First-principles data

TaW5Mo2 (space group I4/mmm, #139); DFT-LDA; enthalpy of formation -0.05 eV/atom
Ba2AgCuSb2 (space group P-6m2); MACE-MPA-0 (machine-learned potential); enthalpy of formation -0.73 eV/atom
Sc2C (space group I4_1/amd, #141); r2SCAN+D3(BJ)-ATM; enthalpy of formation -0.60 eV/atom
Sc4Au6CuPd (space group I4mm); r2SCAN meta-GGA; enthalpy of formation -0.82 eV/atom
Lu2AgC (space group R-3m, #166); WC (remark: doubtful: it includes the strain energy of another functional's geometry); enthalpy of formation -0.33 eV/atom
TiAuB (space group P-3m1, #164); DFT (PBEsol); enthalpy of formation -0.70 eV/atom
LiAlH2 (space group Cmcm, #63); WC; enthalpy of formation -0.11 eV/atom
ZrWGe2Si2 (space group P4mm); WC (remark: doubtful: it includes the strain energy of another functional's geometry); enthalpy of formation -0.33 eV/atom
Sc2Cu3RhSi4 (space group C222); DFT-LDA (remark: doubtful: it includes the strain energy of another functional's geometry); enthalpy of formation -0.66 eV/atom
Mg2ScIn (space group P4/mmm, #123); rVV10; enthalpy of formation -0.23 eV/atom
Cs2Cd2OSe2 (space group C2/m); DFT-LDA; enthalpy of formation -1.11 eV/atom
Sc2Al3Ge (space group R-3m, #166); DFT-LDA; enthalpy of formation -0.56 eV/atom
ZrGaSe (space group P4/nmm, #129); SCAN+rVV10; enthalpy of formation -1.09 eV/atom
TaWS3Te (space group P3m1, #156); rVV10; enthalpy of formation -0.77 eV/atom
HfPdAgIn (space group F-43m, #216); PET-OMAD-S (machine-learned potential); enthalpy of formation -0.41 eV/atom
Hf2MoAu (space group Fm-3m, #225); DFT-LDA; enthalpy of formation -0.34 eV/atom
HgCd2Se3 (space group Cc, #9); r2SCAN meta-GGA; enthalpy of formation -0.59 eV/atom
IrRh3In4 (space group Im-3m, #229); r2SCAN meta-GGA; enthalpy of formation -0.42 eV/atom
BaSrBiInS5 (space group Cmc21); PET-OMat-S+D3(BJ) (machine-learned potential); enthalpy of formation -1.39 eV/atom
Ga3AlSbAs3 (space group Pmm2, #25); HSE06 hybrid DFT; enthalpy of formation -0.41 eV/atom
ordered AuTe0.5S0.5 (space group Cmc2_1, #36); r2SCAN meta-GGA (remark: doubtful: it relaxed to a cell whose proportions differ from the given one's by over 8%); enthalpy of formation 0.05 eV/atom
Au2PtIn (space group I4/mmm); DFT (PBEsol); enthalpy of formation -0.18 eV/atom
Ga2Al3As3Sb2 (space group Imm2, #44); DFT (PBEsol); enthalpy of formation -0.25 eV/atom
MgCdHg3S5 (space group R3m, #160); BEEF-vdW; enthalpy of formation -0.47 eV/atom
HfZrGe2 (space group R-3m); DFT (PBEsol); enthalpy of formation -0.73 eV/atom
Ni2CuAl4 (space group I4/mmm, #139); HSE06 hybrid DFT; enthalpy of formation -0.46 eV/atom
MgPd2Sn (space group Fm-3m, #225); r2SCAN-L; enthalpy of formation -0.61 eV/atom
BaTaRuAs2 (space group I-4m2, #119); optB86b-vdW (remark: doubtful: it includes the strain energy of another functional's geometry); enthalpy of formation -0.65 eV/atom
AgBSSe (space group I2_12_12_1, #24); r2SCAN+D4; enthalpy of formation -0.27 eV/atom
Ba3BeN2O (space group P4/mmm, #123); r2SCAN meta-GGA; enthalpy of formation -1.39 eV/atom
Rb2PbSe2O8 (space group R-3m, #166); rVV10 (remark: doubtful: it includes the strain energy of another functional's geometry); enthalpy of formation -1.30 eV/atom
Ag2CuIn (space group I4/mmm, #139); HSE06 hybrid DFT; enthalpy of formation -0.03 eV/atom